{"compound": "SnO", "space_group": "Pnma", "system": "nanosheet, 4-layer-thick film", "experiment": "SnO (P4/nmm): electron affinity = 3.8 eV (printed film about 4 nm thick, UPS)", "method": "rVV10", "conduction band minimum below the vacuum level [eV]": 3.38}
{"compound": "TiNiS₂", "space_group": "Imm2", "system": "(010)-oriented surface, film thickness 16.9 Å", "method": "PBEsol", "avg. NN distance r_NN [Å]": 2.270, "separation of the film's two opposite outermost atomic planes [Å]": 16.44, "smallest interatomic separation [Å]": 2.199}
{"compound": "Sn₃CGe₂", "space_group": "P3m1", "system": "(112̄0)-oriented surface, film thickness 6.1 Å", "method": "PBE", "remark": "doubtful", "average DOS within approximately ±0.2 eV of the Fermi level [states/eV per atom]": 0.248}
{"compound": "ordered Mg₀.₅Cd₀.₅Te", "space_group": "R3m", "system": "(112̄0)-oriented surface, film thickness 4.6 Å", "method": "PBE", "surface formation energy [J/m²]": 0.22}